Q: What does PBEsol + Boltzmann transport with a constant mean free path give for tetragonal ZrGeSb (P4/nmm) (r²SCAN geometry) (remark: not checked against measurements)?
A: The transverse orbital magnetoresistance ratio averaged over three axes for field times mean free path of 100 T nm is 1.4 %, the transverse orbital magnetoresistance ratio averaged over three axes for field times mean free path of 1000 T nm is 43 %, the longitudinal orbital magnetoresistance Δρ/ρ at Bℓ = 100 T nm, averaged over three axes is 0.63 % and the longitudinal orbital magnetoresistance Δρ/ρ at Bℓ = 1000 T nm, averaged over three axes is 15 %.

Task: estimate the PBEsol + Boltzmann transport with a constant mean free path result for hexagonal Hf$_{5}$GaSn$_{3}$ (P6$_{3}$/mcm) (r²SCAN geometry) (remark: not checked against measurements).
Answer: transverse orbital magnetoresistance ratio averaged over three axes for field times mean free path of 100 T nm 4.5 %, transverse orbital magnetoresistance ratio averaged over three axes for field times mean free path of 1000 T nm 85 %, longitudinal orbital magnetoresistance Δρ/ρ at Bℓ = 100 T nm, averaged over three axes 1.8 % and longitudinal orbital magnetoresistance Δρ/ρ at Bℓ = 1000 T nm, averaged over three axes 23 %

Task: estimate the PBEsol + Boltzmann transport with a constant mean free path result for SrPt5 (P6/mmm) (r2SCAN structure) (remark: not checked against measurements).
Answer: transverse orbital magnetoresistance ratio averaged over three axes for field times mean free path of 100 T nm 2.5 %, transverse orbital magnetoresistance ratio averaged over three axes for field times mean free path of 1000 T nm 52 %, longitudinal orbital magnetoresistance Δρ/ρ at Bℓ = 100 T nm, averaged over three axes 0.95 % and longitudinal orbital magnetoresistance Δρ/ρ at Bℓ = 1000 T nm, averaged over three axes 13 %

Task: estimate the LAK + Boltzmann transport with a constant mean free path result for monoclinic TaNi$_{2}$Te$_{3}$ (P2$_{1}$/m) (r²SCAN geometry, b < a < c setting) (remark: not checked against measurements; without dispersion, so weakly bound layers or chains may lie too far apart).
Answer: transverse orbital magnetoresistance ratio averaged over three axes for field times mean free path of 100 T nm 2.7 %, transverse orbital magnetoresistance ratio averaged over three axes for field times mean free path of 1000 T nm 71 %, longitudinal orbital magnetoresistance Δρ/ρ at Bℓ = 100 T nm, averaged over three axes 2.3 % and longitudinal orbital magnetoresistance Δρ/ρ at Bℓ = 1000 T nm, averaged over three axes 47 %

Task: estimate the LAK + Boltzmann transport with a constant mean free path result for Rh (Fm-3m) (r2SCAN structure) (remark: not checked against measurements).
Answer: transverse orbital magnetoresistance ratio averaged over three axes for field times mean free path of 100 T nm 0.93 %, transverse orbital magnetoresistance ratio averaged over three axes for field times mean free path of 1000 T nm 21 %, longitudinal orbital magnetoresistance Δρ/ρ at Bℓ = 100 T nm, averaged over three axes 0.65 % and longitudinal orbital magnetoresistance Δρ/ρ at Bℓ = 1000 T nm, averaged over three axes 11 %

Q: What does r²SCAN + Boltzmann transport with a constant mean free path give for orthorhombic HfIrGe (Pnma) (r²SCAN geometry, b < a < c setting) (remark: not checked against measurements)?
A: The transverse orbital magnetoresistance ratio averaged over three axes for field times mean free path of 100 T nm is 1.0 %, the transverse orbital magnetoresistance ratio averaged over three axes for field times mean free path of 1000 T nm is 33 %, the longitudinal orbital magnetoresistance Δρ/ρ at Bℓ = 100 T nm, averaged over three axes is 0.76 % and the longitudinal orbital magnetoresistance Δρ/ρ at Bℓ = 1000 T nm, averaged over three axes is 20 %.

Task: estimate the HSE06 + Boltzmann transport with a constant mean free path result for CrB-type YGe (r²SCAN meta-GGA geometry, axes labelled b, a, c from longest to shortest) (remark: not checked against measurements).
Answer: transverse orbital magnetoresistance ratio averaged over three axes for field times mean free path of 100 T nm 0.68 %, transverse orbital magnetoresistance ratio averaged over three axes for field times mean free path of 1000 T nm 29 %, longitudinal orbital magnetoresistance Δρ/ρ at Bℓ = 100 T nm, averaged over three axes 0.41 % and longitudinal orbital magnetoresistance Δρ/ρ at Bℓ = 1000 T nm, averaged over three axes 18 %

Q: What does r²SCAN + SOC + Boltzmann transport with a constant mean free path give for SrNi2Ge (P63/mmc) (r2SCAN structure) (remark: not checked against measurements)?
A: The transverse orbital magnetoresistance ratio averaged over three axes for field times mean free path of 100 T nm is 2.4 %, the transverse orbital magnetoresistance ratio averaged over three axes for field times mean free path of 1000 T nm is 45 %, the longitudinal orbital magnetoresistance Δρ/ρ at Bℓ = 100 T nm, averaged over three axes is 0.47 % and the longitudinal orbital magnetoresistance Δρ/ρ at Bℓ = 1000 T nm, averaged over three axes is 4.0 %.

Task: estimate the r²SCAN + SOC + Boltzmann transport with a constant mean free path result for cubic Li$_{2}$PdIn (F$\bar{4}$3m) (r²SCAN geometry) (remark: not checked against measurements).
Answer: transverse orbital magnetoresistance ratio averaged over three axes for field times mean free path of 100 T nm 0.38 %, transverse orbital magnetoresistance ratio averaged over three axes for field times mean free path of 1000 T nm 18 %, longitudinal orbital magnetoresistance Δρ/ρ at Bℓ = 100 T nm, averaged over three axes 0.13 % and longitudinal orbital magnetoresistance Δρ/ρ at Bℓ = 1000 T nm, averaged over three axes 6.0 %

Q: What does HSE06 + Boltzmann transport with a constant mean free path give for tetragonal Pt$_{5}$AlP (P4/mmm) (r²SCAN geometry) (remark: not checked against measurements)?
A: The transverse orbital magnetoresistance ratio averaged over three axes for field times mean free path of 100 T nm is 1.1 %, the transverse orbital magnetoresistance ratio averaged over three axes for field times mean free path of 1000 T nm is 40 %, the longitudinal orbital magnetoresistance Δρ/ρ at Bℓ = 100 T nm, averaged over three axes is 0.25 % and the longitudinal orbital magnetoresistance Δρ/ρ at Bℓ = 1000 T nm, averaged over three axes is 9.7 %.

Q: What does r²SCAN + SOC + Boltzmann transport with a constant mean free path give for rhombohedral Lu$_{3}$Pd$_{4}$ (R$\bar{3}$) (r²SCAN geometry) (remark: not checked against measurements)?
A: The transverse orbital magnetoresistance ratio averaged over three axes for field times mean free path of 100 T nm is 2.4 %, the transverse orbital magnetoresistance ratio averaged over three axes for field times mean free path of 1000 T nm is 55 %, the longitudinal orbital magnetoresistance Δρ/ρ at Bℓ = 100 T nm, averaged over three axes is 1.1 % and the longitudinal orbital magnetoresistance Δρ/ρ at Bℓ = 1000 T nm, averaged over three axes is 25 %.

Q: What does r²SCAN + SOC + Boltzmann transport with a constant mean free path give for tetragonal Ta$_{3}$Ga$_{2}$ (P4/mbm) (r²SCAN geometry) (remark: not checked against measurements)?
A: The transverse orbital magnetoresistance ratio averaged over three axes for field times mean free path of 100 T nm is 1.0 %, the transverse orbital magnetoresistance ratio averaged over three axes for field times mean free path of 1000 T nm is 36 %, the longitudinal orbital magnetoresistance Δρ/ρ at Bℓ = 100 T nm, averaged over three axes is 0.24 % and the longitudinal orbital magnetoresistance Δρ/ρ at Bℓ = 1000 T nm, averaged over three axes is 5.4 %.

Task: estimate the HSE06 + Boltzmann transport with a constant mean free path result for D019 MgCd3 (P63/mmc) (r2SCAN structure) (remark: not checked against measurements).
Answer: transverse orbital magnetoresistance ratio averaged over three axes for field times mean free path of 100 T nm 5.4 %, transverse orbital magnetoresistance ratio averaged over three axes for field times mean free path of 1000 T nm 110 %, longitudinal orbital magnetoresistance Δρ/ρ at Bℓ = 100 T nm, averaged over three axes 2.9 % and longitudinal orbital magnetoresistance Δρ/ρ at Bℓ = 1000 T nm, averaged over three axes 38 %

Q: What does LAK + Boltzmann transport with a constant mean free path give for Rh3In2S2 (R-3m) (r2SCAN structure) (remark: not checked against measurements)?
A: The transverse orbital magnetoresistance ratio averaged over three axes for field times mean free path of 100 T nm is 0.38 %, the transverse orbital magnetoresistance ratio averaged over three axes for field times mean free path of 1000 T nm is 16 %, the longitudinal orbital magnetoresistance Δρ/ρ at Bℓ = 100 T nm, averaged over three axes is 0.23 % and the longitudinal orbital magnetoresistance Δρ/ρ at Bℓ = 1000 T nm, averaged over three axes is 9.3 %.

Task: estimate the r²SCAN + SOC + Boltzmann transport with a constant mean free path result for tetragonal LiAg (I4$_{1}$/amd) (r²SCAN geometry) (remark: not checked against measurements; the lattice has imaginary phonons at 295 K in one or more functionals).
Answer: transverse orbital magnetoresistance ratio averaged over three axes for field times mean free path of 100 T nm 0.85 %, transverse orbital magnetoresistance ratio averaged over three axes for field times mean free path of 1000 T nm 25 %, longitudinal orbital magnetoresistance Δρ/ρ at Bℓ = 100 T nm, averaged over three axes 0.46 % and longitudinal orbital magnetoresistance Δρ/ρ at Bℓ = 1000 T nm, averaged over three axes 16 %

Q: What does LAK + Boltzmann transport with a constant mean free path give for orthorhombic TaRh$_{2}$ (Pnma) (r²SCAN geometry, b < a < c setting) (remark: not checked against measurements)?
A: The transverse orbital magnetoresistance ratio averaged over three axes for field times mean free path of 100 T nm is 2.6 %, the transverse orbital magnetoresistance ratio averaged over three axes for field times mean free path of 1000 T nm is 84 %, the longitudinal orbital magnetoresistance Δρ/ρ at Bℓ = 100 T nm, averaged over three axes is 0.97 % and the longitudinal orbital magnetoresistance Δρ/ρ at Bℓ = 1000 T nm, averaged over three axes is 20 %.

Q: What does LAK + Boltzmann transport with a constant mean free path give for monoclinic Al$_{8}$Mo$_{3}$ (C2/m) (r²SCAN geometry, b < a < c setting) (remark: not checked against measurements; its Fermi surface is small, so slight doping could change this greatly; it has a gap, or nearly one, in some functional, so may be no metal)?
A: The transverse orbital magnetoresistance ratio averaged over three axes for field times mean free path of 100 T nm is 3.6 %, the transverse orbital magnetoresistance ratio averaged over three axes for field times mean free path of 1000 T nm is 200 %, the longitudinal orbital magnetoresistance Δρ/ρ at Bℓ = 100 T nm, averaged over three axes is 0.57 % and the longitudinal orbital magnetoresistance Δρ/ρ at Bℓ = 1000 T nm, averaged over three axes is 4.4 %.

Q: What does PBEsol + Boltzmann transport with a constant mean free path give for orthorhombic Ca$_{3}$Pd (Pnma) (r²SCAN meta-GGA geometry, axes labelled b, a, c from longest to shortest) (remark: not checked against measurements)?
A: The transverse orbital magnetoresistance ratio averaged over three axes for field times mean free path of 100 T nm is 5.5 %, the transverse orbital magnetoresistance ratio averaged over three axes for field times mean free path of 1000 T nm is 120 %, the longitudinal orbital magnetoresistance Δρ/ρ at Bℓ = 100 T nm, averaged over three axes is 3.0 % and the longitudinal orbital magnetoresistance Δρ/ρ at Bℓ = 1000 T nm, averaged over three axes is 44 %.

Task: estimate the HSE06 + Boltzmann transport with a constant mean free path result for hexagonal LaIr$_{5}$ (P6/mmm) (r²SCAN geometry) (remark: not checked against measurements).
Answer: transverse orbital magnetoresistance ratio averaged over three axes for field times mean free path of 100 T nm 3.0 %, transverse orbital magnetoresistance ratio averaged over three axes for field times mean free path of 1000 T nm 64 %, longitudinal orbital magnetoresistance Δρ/ρ at Bℓ = 100 T nm, averaged over three axes 1.4 % and longitudinal orbital magnetoresistance Δρ/ρ at Bℓ = 1000 T nm, averaged over three axes 24 %

Q: What does PBEsol + Boltzmann transport with a constant mean free path give for ScPtP (Pnma) (r2SCAN structure, axes b < a < c) (remark: not checked against measurements)?
A: The transverse orbital magnetoresistance ratio averaged over three axes for field times mean free path of 100 T nm is 4.1 %, the transverse orbital magnetoresistance ratio averaged over three axes for field times mean free path of 1000 T nm is 200 %, the longitudinal orbital magnetoresistance Δρ/ρ at Bℓ = 100 T nm, averaged over three axes is 1.2 % and the longitudinal orbital magnetoresistance Δρ/ρ at Bℓ = 1000 T nm, averaged over three axes is 26 %.

Q: What does r²SCAN + Boltzmann transport with a constant mean free path give for rhombohedral TlS (R$\bar{3}$m) (r²SCAN geometry) (remark: not checked against measurements; without dispersion, so weakly bound layers or chains may lie too far apart; its Fermi surface is small, so slight doping could change this greatly; it has a gap, or nearly one, in some functional, so may be no metal)?
A: The transverse orbital magnetoresistance ratio averaged over three axes for field times mean free path of 100 T nm is 3.9 %, the transverse orbital magnetoresistance ratio averaged over three axes for field times mean free path of 1000 T nm is 210 %, the longitudinal orbital magnetoresistance Δρ/ρ at Bℓ = 100 T nm, averaged over three axes is 0.80 % and the longitudinal orbital magnetoresistance Δρ/ρ at Bℓ = 1000 T nm, averaged over three axes is 11 %.

Q: What does LAK + Boltzmann transport with a constant mean free path give for cubic Re$_{3}$As$_{7}$ (Im$\bar{3}$m) (r²SCAN geometry) (remark: not checked against measurements)?
A: The transverse orbital magnetoresistance ratio averaged over three axes for field times mean free path of 100 T nm is 5.4 %, the transverse orbital magnetoresistance ratio averaged over three axes for field times mean free path of 1000 T nm is 130 %, the longitudinal orbital magnetoresistance Δρ/ρ at Bℓ = 100 T nm, averaged over three axes is 2.0 % and the longitudinal orbital magnetoresistance Δρ/ρ at Bℓ = 1000 T nm, averaged over three axes is 27 %.

Q: What does PBEsol + Boltzmann transport with a constant mean free path give for Ni2Zn3Ge (Fd-3m) (r2SCAN structure) (remark: not checked against measurements)?
A: The transverse orbital magnetoresistance ratio averaged over three axes for field times mean free path of 100 T nm is 4.0 %, the transverse orbital magnetoresistance ratio averaged over three axes for field times mean free path of 1000 T nm is 58 %, the longitudinal orbital magnetoresistance Δρ/ρ at Bℓ = 100 T nm, averaged over three axes is 2.6 % and the longitudinal orbital magnetoresistance Δρ/ρ at Bℓ = 1000 T nm, averaged over three axes is 37 %.

Q: What does HSE06 + Boltzmann transport with a constant mean free path give for Li2ZnGe (P63/mmc) (r2SCAN structure) (remark: not checked against measurements)?
A: The transverse orbital magnetoresistance ratio averaged over three axes for field times mean free path of 100 T nm is 3.0 %, the transverse orbital magnetoresistance ratio averaged over three axes for field times mean free path of 1000 T nm is 68 %, the longitudinal orbital magnetoresistance Δρ/ρ at Bℓ = 100 T nm, averaged over three axes is 0.22 % and the longitudinal orbital magnetoresistance Δρ/ρ at Bℓ = 1000 T nm, averaged over three axes is 3.4 %.

Q: What does LAK + Boltzmann transport with a constant mean free path give for Zr2Be17 (R-3m) (r2SCAN structure) (remark: not checked against measurements)?
A: The transverse orbital magnetoresistance ratio averaged over three axes for field times mean free path of 100 T nm is 3.3 %, the transverse orbital magnetoresistance ratio averaged over three axes for field times mean free path of 1000 T nm is 67 %, the longitudinal orbital magnetoresistance Δρ/ρ at Bℓ = 100 T nm, averaged over three axes is 1.9 % and the longitudinal orbital magnetoresistance Δρ/ρ at Bℓ = 1000 T nm, averaged over three axes is 30 %.

Q: What does PBEsol + Boltzmann transport with a constant mean free path give for monoclinic Ni$_{13}$In$_{9}$ (C2/m) (r2SCAN-relaxed structure, b < c < a) (remark: not checked against measurements)?
A: The transverse orbital magnetoresistance ratio averaged over three axes for field times mean free path of 100 T nm is 4.3 %, the transverse orbital magnetoresistance ratio averaged over three axes for field times mean free path of 1000 T nm is 81 %, the longitudinal orbital magnetoresistance Δρ/ρ at Bℓ = 100 T nm, averaged over three axes is 2.4 % and the longitudinal orbital magnetoresistance Δρ/ρ at Bℓ = 1000 T nm, averaged over three axes is 34 %.

Q: What does HSE06 + Boltzmann transport with a constant mean free path give for tetragonal LaAuBi$_{2}$ (P4/nmm) (r²SCAN geometry) (remark: not checked against measurements; without dispersion, so weakly bound layers or chains may lie too far apart)?
A: The transverse orbital magnetoresistance ratio averaged over three axes for field times mean free path of 100 T nm is 2.9 %, the transverse orbital magnetoresistance ratio averaged over three axes for field times mean free path of 1000 T nm is 74 %, the longitudinal orbital magnetoresistance Δρ/ρ at Bℓ = 100 T nm, averaged over three axes is 1.5 % and the longitudinal orbital magnetoresistance Δρ/ρ at Bℓ = 1000 T nm, averaged over three axes is 22 %.

Task: estimate the PBEsol + Boltzmann transport with a constant mean free path result for cubic Ir$_{3}$Sn$_{7}$ (Im$\bar{3}$m) (r²SCAN geometry) (remark: not checked against measurements).
Answer: transverse orbital magnetoresistance ratio averaged over three axes for field times mean free path of 100 T nm 4.6 %, transverse orbital magnetoresistance ratio averaged over three axes for field times mean free path of 1000 T nm 170 %, longitudinal orbital magnetoresistance Δρ/ρ at Bℓ = 100 T nm, averaged over three axes 1.7 % and longitudinal orbital magnetoresistance Δρ/ρ at Bℓ = 1000 T nm, averaged over three axes 8.5 %

Q: What does r²SCAN + SOC + Boltzmann transport with a constant mean free path give for MAX-phase Nb$_{2}$GaC (r²SCAN geometry) (remark: not checked against measurements)?
A: The transverse orbital magnetoresistance ratio averaged over three axes for field times mean free path of 100 T nm is 1.3 %, the transverse orbital magnetoresistance ratio averaged over three axes for field times mean free path of 1000 T nm is 40 %, the longitudinal orbital magnetoresistance Δρ/ρ at Bℓ = 100 T nm, averaged over three axes is 0.42 % and the longitudinal orbital magnetoresistance Δρ/ρ at Bℓ = 1000 T nm, averaged over three axes is 10 %.

Task: estimate the r²SCAN + SOC + Boltzmann transport with a constant mean free path result for tetragonal HgCd$_{2}$ (I4/mmm) (r²SCAN geometry) (remark: not checked against measurements).
Answer: transverse orbital magnetoresistance ratio averaged over three axes for field times mean free path of 100 T nm 2.0 %, transverse orbital magnetoresistance ratio averaged over three axes for field times mean free path of 1000 T nm 43 %, longitudinal orbital magnetoresistance Δρ/ρ at Bℓ = 100 T nm, averaged over three axes 1.4 % and longitudinal orbital magnetoresistance Δρ/ρ at Bℓ = 1000 T nm, averaged over three axes 21 %

Q: What does LAK + Boltzmann transport with a constant mean free path give for tetragonal YNi$_{2}$B$_{2}$C (I4/mmm) (r²SCAN geometry) (remark: not checked against measurements)?
A: The transverse orbital magnetoresistance ratio averaged over three axes for field times mean free path of 100 T nm is 1.4 %, the transverse orbital magnetoresistance ratio averaged over three axes for field times mean free path of 1000 T nm is 30 %, the longitudinal orbital magnetoresistance Δρ/ρ at Bℓ = 100 T nm, averaged over three axes is 0.59 % and the longitudinal orbital magnetoresistance Δρ/ρ at Bℓ = 1000 T nm, averaged over three axes is 15 %.

Task: estimate the PBEsol + Boltzmann transport with a constant mean free path result for trigonal Ti$_{6}$O (P$\bar{3}$1m) (r²SCAN geometry) (remark: not checked against measurements).
Answer: transverse orbital magnetoresistance ratio averaged over three axes for field times mean free path of 100 T nm 1.0 %, transverse orbital magnetoresistance ratio averaged over three axes for field times mean free path of 1000 T nm 25 %, longitudinal orbital magnetoresistance Δρ/ρ at Bℓ = 100 T nm, averaged over three axes 0.58 % and longitudinal orbital magnetoresistance Δρ/ρ at Bℓ = 1000 T nm, averaged over three axes 11 %